Simulation summary

Sc2S3 (C2/m, no. 12) by HSE06 -> formation enthalpy -2.1 eV atom⁻¹; vs observed: Sc2S3 (Fddd): formation enthalpy = -1171.5 kJ/mol (298 K)
SrCu2P4 (I4/mmm, no. 139) by GGA-PBE -> formation enthalpy -0.4 eV atom⁻¹
Ba6Pb2Bi (I4mm, no. 107) by r²SCAN -> ρ_calc 5.56 g/cm3, energy above the lowest-energy combination of other phases 80 meV/atom, E_coh per atom 2.99 eV atom⁻¹, density of states at the Fermi energy 0.16 per eV per atom
NaLa2PaO6 (P-3m1, no. 164), temperature: 300 by Boltzmann equation in PET-MAD, on a structure that the potential relaxed and DFT didn't -> coherence (tunnelling) conductivity normalised to total κL at room temperature (BTE, MLIP force constants) 20 %, 4ph share of the total scattering rate of heat-carrying phonons at room temperature (phonon BTE with an ML potential) 14 %, phonon mean free path at 50% cumulative lattice thermal conductivity at room temperature (BTE, machine-learning potential) 4.5 nm